Computed values

DFT (r2SCAN) predicts that ScTi5Zn7 (space group #160) (remark: doubtful) has a formation energy from the elements of -0.25 eV atom⁻¹. DFT-PBEsol predicts that TiPt3Si6(11-20) surface (space group #156) (film thickness 5.7 Å) has a surface formation energy of 1.47 J m-2. PET-OMat-S (machine-learned potential) gives MnPt2Al (space group P4/mmm) (remark: not the ground state) an atomic volume of 14.8 Å3/atom. DFT (r2SCAN) predicts that a neutral Al-on-Cu antisite (site 1 of 5) in Ca2Cu7Al3 (space group P2/m) (24-atom cell, from the pure elements) has a formation energy of -0.45 eV. DFT (r2SCAN) gives a neutral Ga vacancy (V_Ga) in AgGa2Se4 (space group #111) (relative to the pure elements, supercell of 28 atoms) a formation energy of 4.02 eV. r2SCAN+SOC predicts that SrO(10-11) surface (space group #194) (film thickness 11.9 Å) has an ionization potential of 4.58 eV. PET-OMat-S (machine-learned potential) gives Hf on the Ti site (Hf_Ti) in Ti2GaN (space group #194) (site fraction 1/16) an energy of substitution of 0.28 eV. hybrid DFT (HSE06) predicts that a neutral N interstitial in Nb3Rh7 (space group P-1) (30-atom cell, Nb-rich) (remark: doubtful: it includes the strain energy of another functional's geometry) has a formation energy of -0.16 eV. AM05 predicts that V substituting for Hf in HfFe4Al (space group F-43m) (1 in 4) (remark: doubtful: it includes the strain energy of another functional's geometry) has an energy of substitution of 1.17 eV. rev-vdW-DF2 predicts that IrRh(100) surface (space group #59) (film thickness 12.1 Å) (remark: doubtful: it includes the strain energy of another functional's geometry) has a surface formation energy of 3.13 J m-2. DD-RSH-CAM gives Ti on the Cu site (Ti_Cu) in ilmenite-type CuVO3 (space group #148) (site fraction 1/8) (remark: doubtful: the cells may be in different spin or electronic states, so their differences needn't come from the stated change) a theoretical largest Eg near the Fermi energy of 1.444 eV and a theoretical HOMO-LUMO energy gap ΔEHL of 1.444 eV. DFT-PBEsol gives CaPd4P2(001) surface (space group #136) (film thickness 3.7 Å) a N(E) within ~0.2 eV of EF of 0.538 states/eV per atom. DFT-PBEsol predicts that BaVAsO6(11-20) surface (space group #149) (film thickness 10.0 Å) has an electron affinity of 5.15 eV. DFT-PBEsol predicts that CoNi3Cu4(11-20) surface (space group #160) (film thickness 6.2 Å) has a magnetization M of 0.40 μB per atom. DFT (LDA) gives the (100) surface of ScSeS (space group P-1) (11.2 Å film) (remark: doubtful: the k-mesh, or the interpolation on it, may be too coarse) an electron affinity of 4.05 eV. hybrid DFT (HSE06) predicts that a neutral S vacancy (V_S) (next to 3 Mn) in Mn2SnS6 (space group #12) (27-site supercell) has a theoretical largest Eg near the Fermi energy of 0.511 eV, a theoretical HOMO-LUMO energy gap ΔEHL of 0.000 eV, a net spin magnetic moment per cell of 20 μB and a largest atomic spin magnetic moment of 3.913 μB. optB88-vdW predicts that Nb5In2(100) surface (space group #12) (film thickness 14.9 Å) (remark: doubtful: it includes the strain energy of another functional's geometry) has a surface formation energy of 2.02 J m-2. rVV10 predicts that As substituting for Se (next to 3 Zr) in ZrPtSe2Te2 (space group P3m1) (1 in 8) has an energy of substitution of 1.17 eV. r2SCAN+rVV10 predicts that neutral C in an interstitial position (C_i) in Zr4FeGa (space group #124) (24-site supercell) has a N(E) within ~0.4 eV of EF of 1.027 states/eV per atom. DFT-PBEsol gives the (010) surface of VNiSi (space group Pnma) (3.5 Å film) a mean distance to the closest neighbouring atom of 2.302 Å, a slab thickness between the outermost nuclei of 2.139 Å and a shortest interatomic distance of 2.287 Å. DFT (LDA) gives Ga2AlB2P5 (space group #8) a harmonic average of the effective mass of holes over crystal directions of 0.285 m₀. DFT (r2SCAN) gives MgY2Ag(110) surface (space group #123) (film thickness 7.8 Å) a surface formation energy of 1.08 J m-2. vdW-DF-C09 predicts that Hg on the Au site (Hg_Au) in Rb3AuSn4 (space group #59) (site fraction 1/4) (remark: doubtful) has a theoretical largest Eg near the Fermi energy of 0.375 eV. CHGNet 0.3.0 (machine-learned potential) gives Zn8CS7 (space group P3m1) (middle pair) a pair interaction energy (negative = attractive) of 0.176 eV.